Calculated properties

r²SCAN+rVV10 shifted to the HSE06 gap predicts that RbGeI3 (Pnma) has a refractive index at long wavelengths of 2.37, an electronic permittivity of 5.63, a refractive index at 589 nm of 2.58, a birefringence at long wavelengths of 0.105, a birefringence at 589 nm of 0.161 and a Abbe number of 8.1.
r²SCAN+rVV10 shifted to the HSE06 gap gives SrCu2SnSe4 (I222) a refractive index at long wavelengths of 2.75, an electronic permittivity of 7.56, a refractive index at 589 nm of 3.20, a birefringence at long wavelengths of 0.270, a birefringence at 589 nm of 0.438 and an onset of direct absorption at 1 per μm of 1.72 eV.
r²SCAN+U+rVV10 shifted to the HSE06 gap gives C2H6KO10P2V2 (P-1) a refractive index at long wavelengths of 1.73, an electronic permittivity of 3.00, a refractive index at 589 nm of 1.76, a birefringence at long wavelengths of 0.154, a birefringence at 589 nm of 0.169 and a Abbe number of 37.
r²SCAN shifted to the HSE06 gap gives Sr3IrO6 (P21/c) a refractive index at long wavelengths of 2.24, an electronic permittivity of 5.03, a refractive index at 589 nm of 2.57, a birefringence at long wavelengths of 0.055, a birefringence at 589 nm of 0.205 and an onset of direct absorption at 1 per μm of 2.30 eV.
r²SCAN shifted to the HSE06 gap predicts that AcP2O6Cl (C2/c) has a refractive index at long wavelengths of 1.73, an electronic permittivity of 2.98, a refractive index at 589 nm of 1.74, a birefringence at long wavelengths of 0.031, a birefringence at 589 nm of 0.034 and a Abbe number of 61.
r²SCAN+U shifted to the HSE06 gap gives CaMn2O2(PO4)2 (Fddd) a refractive index at long wavelengths of 2.18, an electronic permittivity of 4.77, a refractive index at 589 nm of 2.39, a birefringence at long wavelengths of 0.305, a birefringence at 589 nm of 0.419 and an onset of direct absorption at 1 per μm of 1.99 eV.
r²SCAN+U shifted to the HSE06 gap predicts that the potassium magnesium vanadium fluoride K4Mg3VF12 (Im-3m) has a refractive index at long wavelengths of 1.44, an electronic permittivity of 2.07, a refractive index at 589 nm of 1.45, a Abbe number of 110, an onset of direct absorption at 1 per μm of 7.41 eV and a theoretical onset above band gap of 3.25 eV.
r²SCAN+rVV10 shifted to the HSE06 gap predicts that the francium lithium telluride FrLi3Te2 (C2/m) has a refractive index at long wavelengths of 2.15, an electronic permittivity of 4.63, a refractive index at 589 nm of 2.28, a birefringence at long wavelengths of 0.024, a birefringence at 589 nm of 0.031 and a Abbe number of 12.
r²SCAN shifted to the HSE06 gap + spin-orbit coupling predicts that the lead lanthanum fluoride PbLa2F8 (C2/m) has a refractive index at long wavelengths of 1.70, an electronic permittivity of 2.90, a refractive index at 589 nm of 1.72, a birefringence at long wavelengths of 0.032, a birefringence at 589 nm of 0.032 and a Abbe number of 54.
r²SCAN shifted to the HSE06 gap gives Cs3BiPa2O9 (P-3m1) a refractive index at long wavelengths of 2.21, an electronic permittivity of 4.87, a refractive index at 589 nm of 2.34, a birefringence at long wavelengths of 0.006, a birefringence at 589 nm of 0.007 and an onset of direct absorption at 1 per μm of 2.73 eV.
r²SCAN shifted to the HSE06 gap gives the samarium uranium oxide Sm2UO6 (Immm) a refractive index at long wavelengths of 2.27, an electronic permittivity of 5.17, a refractive index at 589 nm of 2.37, a birefringence at long wavelengths of 0.043, a birefringence at 589 nm of 0.046 and a Abbe number of 17.
r²SCAN shifted to the HSE06 gap predicts that Na3InP2O8 (C2/m) has a refractive index at long wavelengths of 1.61, an electronic permittivity of 2.60, a refractive index at 589 nm of 1.63, a birefringence at long wavelengths of 0.019, a birefringence at 589 nm of 0.020 and a Abbe number of 67.
r²SCAN+rVV10 shifted to the HSE06 gap predicts that the cesium sodium actinium iodide Cs2NaAcI6 (Fm-3m) has a refractive index at long wavelengths of 1.84, an electronic permittivity of 3.38, a refractive index at 589 nm of 1.89, a Abbe number of 22, an onset of direct absorption at 1 per μm of 4.89 eV and a theoretical onset above band gap of 0.24 eV.
r²SCAN shifted to the HSE06 gap + spin-orbit coupling gives the rubidium actinium neptunium oxide Rb2AcNpO6 (Fm-3m) a refractive index at long wavelengths of 1.97, an electronic permittivity of 3.88, a refractive index at 589 nm of 2.03, an onset of direct absorption at 1 per μm of 3.27 eV, a theoretical onset above band gap of 0.74 eV and an onset of direct absorption at 10 per μm of 4.46 eV.
r²SCAN shifted to the HSE06 gap gives PaYN2Te (I4mm) a refractive index at long wavelengths of 3.02, an electronic permittivity of 9.13, a refractive index at 589 nm of 3.51, a birefringence at long wavelengths of 0.258, a birefringence at 589 nm of 0.445 and an onset of direct absorption at 1 per μm of 2.20 eV.
r²SCAN shifted to the HSE06 gap predicts that BaCu(PO4)F (P212121) has a refractive index at long wavelengths of 1.69, an electronic permittivity of 2.86, a refractive index at 589 nm of 1.71, a birefringence at long wavelengths of 0.061, a birefringence at 589 nm of 0.069 and a Abbe number of 48.
r²SCAN+rVV10 shifted to the HSE06 gap predicts that C7H8N2O3S (P-1) has a refractive index at long wavelengths of 1.78, an electronic permittivity of 3.15, a refractive index at 589 nm of 1.82, a birefringence at long wavelengths of 0.346, a birefringence at 589 nm of 0.388 and a Abbe number of 25.
r²SCAN+rVV10 shifted to the HSE06 gap predicts that the thallium scandium uranium selenide Tl3ScU2Se6 (C2/m) has a refractive index at long wavelengths of 3.07, an electronic permittivity of 9.42, a refractive index at 589 nm of 2.37, a birefringence at long wavelengths of 0.358, a birefringence at 589 nm of 1.073 and an onset of direct absorption at 1 per μm of 1.37 eV.
r²SCAN+rVV10 shifted to the HSE06 gap predicts that C7H4BrNO3 (P21/c) has a refractive index at long wavelengths of 1.87, an electronic permittivity of 3.48, a refractive index at 589 nm of 1.94, a birefringence at long wavelengths of 0.246, a birefringence at 589 nm of 0.280 and a Abbe number of 16.
r²SCAN shifted to the HSE06 gap predicts that AgLi2P4O12 (P-1) has a refractive index at long wavelengths of 1.68, an electronic permittivity of 2.81, a refractive index at 589 nm of 1.74, a birefringence at long wavelengths of 0.219, a birefringence at 589 nm of 0.322 and an onset of direct absorption at 1 per μm of 2.51 eV.
r²SCAN+rVV10 shifted to the HSE06 gap predicts that (C4H4N2)(C6H2O2F4) (P-1) has a refractive index at long wavelengths of 1.71, an electronic permittivity of 2.91, a refractive index at 589 nm of 1.75, a birefringence at long wavelengths of 0.331, a birefringence at 589 nm of 0.366 and a Abbe number of 23.
r²SCAN shifted to the HSE06 gap predicts that K6BrF5 (C2/m) has a refractive index at long wavelengths of 1.45, an electronic permittivity of 2.11, a refractive index at 589 nm of 1.46, a birefringence at long wavelengths of 0.002, a birefringence at 589 nm of 0.003 and a Abbe number of 65.
r²SCAN+rVV10 shifted to the HSE06 gap gives TlCsAsH (P3m1) a refractive index at long wavelengths of 2.71, an electronic permittivity of 7.33, a refractive index at 589 nm of 3.51, a birefringence at long wavelengths of 0.427, a birefringence at 589 nm of 0.884 and an onset of direct absorption at 1 per μm of 1.70 eV.
r²SCAN+rVV10 shifted to the HSE06 gap gives the potassium bismuth neptunium sulfide K3Bi3NpS8 (R-3m) a refractive index at long wavelengths of 2.48, an electronic permittivity of 6.15, a refractive index at 589 nm of 2.64, a birefringence at long wavelengths of 0.255, a birefringence at 589 nm of 0.326 and an onset of direct absorption at 1 per μm of 3.21 eV.
r²SCAN shifted to the HSE06 gap gives the barium zinc fluoride Ba2ZnF6 (I4/mmm) a refractive index at long wavelengths of 1.56, an electronic permittivity of 2.45, a refractive index at 589 nm of 1.57, a birefringence at long wavelengths of 0.003, a birefringence at 589 nm of 0.003 and a Abbe number of 88.
r²SCAN+rVV10 shifted to the HSE06 gap gives the rubidium dysprosium bismuth telluride Rb3DyBi2Te6 (C2/m) a refractive index at long wavelengths of 2.98, an electronic permittivity of 8.88, a refractive index at 589 nm of 3.70, a birefringence at long wavelengths of 0.346, a birefringence at 589 nm of 0.817 and an onset of direct absorption at 1 per μm of 2.45 eV.
r²SCAN shifted to the HSE06 gap predicts that LaNaP4O12 (P21/c) has a refractive index at long wavelengths of 1.58, an electronic permittivity of 2.50, a refractive index at 589 nm of 1.59, a birefringence at long wavelengths of 0.032, a birefringence at 589 nm of 0.034 and a Abbe number of 81.
r²SCAN shifted to the HSE06 gap predicts that Mg3BO6H3 (P63/m) has a refractive index at long wavelengths of 1.59, an electronic permittivity of 2.52, a refractive index at 589 nm of 1.60, a birefringence at long wavelengths of 0.036, a birefringence at 589 nm of 0.036 and a Abbe number of 70.
r²SCAN+rVV10 shifted to the HSE06 gap gives C15H10AgN5O4 (P21) a refractive index at long wavelengths of 1.87, an electronic permittivity of 3.50, a refractive index at 589 nm of 1.95, a birefringence at long wavelengths of 0.402, a birefringence at 589 nm of 0.467 and a Abbe number of 14.
r²SCAN+rVV10 shifted to the HSE06 gap gives the thallium mercury fluoride Tl4HgF4 (I4/m) a refractive index at long wavelengths of 2.27, an electronic permittivity of 5.16, a refractive index at 589 nm of 2.43, a birefringence at long wavelengths of 0.046, a birefringence at 589 nm of 0.072 and an onset of direct absorption at 1 per μm of 3.27 eV.
r²SCAN shifted to the HSE06 gap predicts that BaZn2As2O8 (R-3) has a refractive index at long wavelengths of 1.81, an electronic permittivity of 3.26, a refractive index at 589 nm of 1.83, a birefringence at long wavelengths of 0.012, a birefringence at 589 nm of 0.012 and a Abbe number of 48.
r²SCAN shifted to the HSE06 gap gives the calcium neodymium plutonium nitride Ca3Nd2PuN6 (C2/m) a refractive index at long wavelengths of 2.79, an electronic permittivity of 7.77, a refractive index at 589 nm of 3.00, a birefringence at long wavelengths of 0.258, a birefringence at 589 nm of 0.329 and an onset of direct absorption at 1 per μm of 1.57 eV.